1T-HfS2 (space group P-3m1), +2.4% uniaxial strain along [1-100]; HSE06+D3(BJ); calculated min. direct gap: 2.656 eV